Calculated properties

Calculations on a Ge(P) center in Li₅PS [P4/mmm] (1 of 8 replaced) with SOGGA (remark: doubtful) yield a net spin moment of the cell of 0.254 μB and a largest spin moment on one atom of 0.045 μB. With HSE06, we obtain for Cd substituting for Mn in MnPdTe [R3m] (1 in 8) a net spin moment of the cell of 5.001 μB and a largest spin moment on one atom of 4.543 μB. With r2SCAN+rVV10, we obtain for a neutral Ge(Li) center (site 2 of 2) in Li₂PbGeCl₆ [R3] (40-site supercell) a net spin moment of the cell of 1 μB and a largest spin moment on one atom of 0.102 μB. With LDA+U, we obtain for Rb substituting for Ba in Ba2LaFeO6 [Fm-3m] (1 in 8) (remark: not the ground state) a net spin moment of the cell of 13 μB and a largest spin moment on one atom of 2.767 μB.